Simulation summary

tetragonal magnesium oxide [P4<sub>2</sub>/mnm, no. 136], (100) surface plane, 13.9 Å slab by PBEsol+D3(BJ) (remark: doubtful: it includes the strain energy of another functional's geometry) → specific surface energy 1.23 J/m2 [observed: MgO (phase not stated): surface energy 1.2 J/m² ((100) face, 77 K)]
tetragonal lithium calcium silicate [I-42m, no. 121], (100) surface plane, 7.5 Å slab by BLYP+D3(BJ) (remark: doubtful: it includes the strain energy of another functional's geometry) → specific surface energy 1.84 J/m2
orthorhombic ordered Mg<sub>0.8</sub>Cd<sub>0.2</sub>O [Immm, no. 71], (010) surface plane, 8.7 Å slab by PBE+D3 (remark: doubtful: it includes the strain energy of another functional's geometry) → specific surface energy 1.16 J/m2
Sr2TiSnO6 [P4/mbm], (100) surface, 11.3 Å film by DFT (PBE) → specific surface energy 0.89 J/m2
HfIr3 [Pm-3m], (111) surface, 6.8 Å film by DFT (PBEsol) → specific surface energy 2.82 J/m2
PbSnSb2 [P-6m2], (11-20) surface, 7.7 Å film by DFT (LDA) → specific surface energy 0.41 J/m2
SiPb [P63mc], (11-20) surface, 6.6 Å film by DFT (PBE) → specific surface energy 0.56 J/m2
orthorhombic NiGe [Pnma], (010) surface, 5.1 Å film by PET-OMat-S (machine-learned potential) → specific surface energy 1.33 J/m2
trigonal AsGa<sub>3</sub>P<sub>2</sub> [P3m1, no. 156], (11-20) surface plane, 5.9 Å slab by DFT (PBE) → specific surface energy 0.70 J/m2
rhombohedral ordered In<sub>0.5</sub>Ga<sub>0.5</sub>P<sub>0.5</sub>As<sub>0.5</sub> [R3m, no. 160], (11-20) surface plane, 8.3 Å slab by revPBE (remark: doubtful: it includes the strain energy of another functional's geometry) → specific surface energy 0.47 J/m2
trigonal ordered W<sub>0.5</sub>Mo<sub>0.5</sub>N [P3m1, no. 156], (11-20) surface plane, 5.8 Å slab by PET-OMAD-S (machine-learned potential) → specific surface energy 1.60 J/m2
rhombohedral AlCu<sub>4</sub> [R-3m, no. 166], (10-11) surface plane, 4.5 Å slab by DFT (PBEsol) → specific surface energy 1.50 J/m2
orthorhombic FeNi<sub>3</sub> [Pmmn, no. 59], (100) surface plane, 8.1 Å slab by EAM (force field) → specific surface energy 1.57 J/m2
rhombohedral ordered CdS<sub>0.6</sub>Se<sub>0.2</sub>Te<sub>0.2</sub> [R3m, no. 160], (11-20) surface plane, 6.4 Å slab by DFT (PBE) (remark: doubtful: it includes the strain energy of another functional's geometry) → specific surface energy 0.35 J/m2
orthorhombic CoNiSi<sub>2</sub> [Pmm2, no. 25], (110) surface plane, 6.5 Å slab by DFT (PBEsol) → specific surface energy 1.52 J/m2
zincblende gallium antimonide, (110) surface plane, 8.8 Å slab by PBE+D3 (remark: doubtful: it includes the strain energy of another functional's geometry) → specific surface energy 0.61 J/m2
L10 PdAu [P4/mmm], (110) surface, 10.0 Å film by EAM (force field) → specific surface energy 1.32 J/m2
hcp rhodium, (11-20) surface plane, 8.2 Å slab by DFT (PBE) → specific surface energy 2.35 J/m2
tetragonal ordered Sc<sub>0.5</sub>Ga<sub>0.25</sub>Al<sub>0.25</sub>N [P4/mmm, no. 123], (110) surface plane, 10.8 Å slab by DFT (PBE) (remark: doubtful: it includes the strain energy of another functional's geometry) → specific surface energy 0.83 J/m2
orthorhombic O<sub>4</sub>RuW [Cmmm, no. 65], (010) surface plane, 13.7 Å slab by DFT (PBE) (remark: doubtful: it includes the strain energy of another functional's geometry) → specific surface energy 0.98 J/m2
chalcopyrite silver gallium sulfide [I-42d, no. 122], (110) surface plane, 6.0 Å slab by SevenNet-0 (machine-learned potential) → specific surface energy 0.35 J/m2
monoclinic B<sub>2</sub>FeNi [P2<sub>1</sub>/m, no. 11], (010) surface plane, 6.0 Å slab by DFT (PBEsol) (remark: doubtful) → specific surface energy 3.30 J/m2
Sc2AlN3 [I4/mmm], (110) surface, 4.4 Å film by DFT (LDA) (remark: doubtful: it includes the strain energy of another functional's geometry) → specific surface energy 1.45 J/m2
rutile VO2 [P42/mnm], (001) surface, 4.2 Å film by vdW-DF-cx (remark: doubtful: it includes the strain energy of another functional's geometry) → specific surface energy 1.88 J/m2